| Formula | Symmetry | System | Functional | Remark | E_surf [J m-2] |
|---|---|---|---|---|---|
| AcMg2In | Fm-3m, cubic | (331)-oriented surface | DFT (PBEsol) | - | 0.66 |
| cubic BAs | F-43m, cubic | (331)-oriented surface | r2SCAN meta-GGA | may be polar | 1.90 |
| NiWSe2Cl2 | P3m1, trigonal | (11-20)-oriented surface | r²SCAN+rVV10 | - | 1.25 |
| Ca3Bi2O8 | I4_1/a, tetragonal | (211)-oriented surface | r2SCAN meta-GGA | perhaps lowered by a distortion | 0.82 |
| Ga2Si3Se2 | P-3m1, trigonal | (01-11)-oriented surface | r²SCAN+rVV10 | may be polar | 1.21 |
| ZnCoRhO4 | Imma, orthorhombic | (101)-oriented surface, spin polarisation off | r2SCAN meta-GGA | - | 1.98 |
| Ca2TiGeO6 | R3, rhombohedral | (2-1-13)-oriented surface | r2SCAN meta-GGA | - | 0.92 |
| CoAl2 | Fm-3m, cubic | (311)-oriented surface, spin polarisation off | r2SCAN meta-GGA | - | 1.63 |
| CaZrTa2O2N4 | P1, triclinic | (112)-oriented surface | r2SCAN meta-GGA | - | 1.41 |
| BONH2 | P-1 | (010) surface | r²SCAN+rVV10 | - | 0.16 |
| TaMoNiB2 | Imm2, orthorhombic | (121)-oriented surface, spin polarisation off | r2SCAN meta-GGA | - | 3.36 |
| SnSi2O6 | C2/c, monoclinic | (100)-oriented surface | r2SCAN meta-GGA | - | 1.05 |
| LiGa2 | P6222 | (11-23) surface | r2SCAN meta-GGA | - | 0.51 |
| PdCu3Be4 | I4/mmm, tetragonal | (100)-oriented surface | r2SCAN meta-GGA | - | 1.85 |
| USi3 | Pm-3m, cubic | (110)-oriented surface | r2SCAN meta-GGA | - | 1.50 |
| Ga4GeSe4 | Pa-3, cubic | (201)-oriented surface | r2SCAN meta-GGA | - | 0.61 |
| YRhC | P4_2/mmc, tetragonal | (101)-oriented surface | r2SCAN meta-GGA | - | 1.68 |
| CuTe3 | Im-3m, cubic | (110)-oriented surface | r²SCAN+rVV10 | - | 0.29 |
| MoRuP2 | P6_3/mmc, hexagonal | (10-13)-oriented surface | r2SCAN meta-GGA | - | 1.57 |
| SrTiPd2Bi2 | I-42d, tetragonal | (105)-oriented surface | r2SCAN meta-GGA | may be polar | 0.77 |
| MgTe | P6422 | (10-13) surface | r²SCAN+rVV10 | perhaps lowered by a distortion | 0.45 |
| LiPaO3 | R3c, rhombohedral | (11-26)-oriented surface | r2SCAN meta-GGA | - | 1.09 |
| chalcopyrite MgSnP2 | - | (103)-oriented surface | r²SCAN+rVV10 | - | 0.97 |
| CaPo | P6_3/mmc, hexagonal | (11-24)-oriented surface | r2SCAN meta-GGA | - | 0.49 |